Computed values

1. Pb₂CdO₂Cl₂ (space group C2/m): r²SCAN+rVV10 ΔH_f -1.43 eV atom⁻¹
2. Al₃Si₂P₃ (space group R3m): r2SCAN ΔH_f -0.39 eV atom⁻¹
3. IrIn₅ (space group Pmma): r²SCAN+rVV10 ΔH_f -0.17 eV atom⁻¹
4. BeAl₂SiN₄ (space group Pc): r2SCAN ΔH_f -1.50 eV atom⁻¹
5. ScAsS4 (space group P-1): r²SCAN+rVV10 ΔH_f -0.90 eV atom⁻¹
6. BaYSi4N7 (space group P63mc): r²SCAN+rVV10 ΔH_f -1.55 eV atom⁻¹
7. FeSb₂O₆ (space group P4₂/mnm): r2SCAN ΔH_f -1.55 eV atom⁻¹
8. RbNiCoF₆ (space group Imma): r²SCAN+U ΔH_f -2.45 eV atom⁻¹
9. Ta₆Fe₁₆Ge₇ (space group Fm3̄m): r2SCAN ΔH_f -0.08 eV atom⁻¹
10. TiVGaN (space group P63mc): r2SCAN ΔH_f -1.10 eV atom⁻¹
11. TlFeF₆ (space group R3̄): r²SCAN+U ΔH_f -2.31 eV atom⁻¹
12. Zr5Si3H (space group P63/mcm): r2SCAN ΔH_f -0.84 eV atom⁻¹